Simulation summary

r²SCAN predicts that a Zn atom (bonded to 4 O; 3.73 Å from the defect) at an O vacancy (charge 0; the missing O was bonded to 2 Ga and 1 Zn; nearest metals Ga at 2.1 Å, Ga at 2.4 Å, Zn at 2.6 Å, In at 3.6 Å and In at 3.6 Å) in InGaZnO4 in a low-density amorphous state at 4.75 g/cm³ (remark: such values missed their lab check; a learned potential made the glass) has a ⁶⁷Zn quadrupole coupling constant (C_Q) of -29.3 MHz and an asymmetry parameter η of the electric field gradient tensor of 0.65.